Calculated properties

Compound	Symmetry	System	Functional	Result
YbHCl	P4/nmm	U: 5, valence: 2	r2SCAN+U, with Yb²⁺ and U = 5 eV	highest filled 4f level in r2SCAN+U 2.4 eV
EuNbF₆	P-1	U: 5, valence: 2	r2SCAN+U, with Eu²⁺ and U = 5 eV	highest filled 4f level in r2SCAN+U -0.8 eV; position of the lowest unoccupied 4f level (r2SCAN+U) 10.1 eV